| compound | symmetry | functional | enthalpy of formation [eV per atom] |
|---|---|---|---|
| hexagonal RbAcSe₂ | P6₃/mmc, hexagonal | r2SCAN meta-GGA | -2.10 |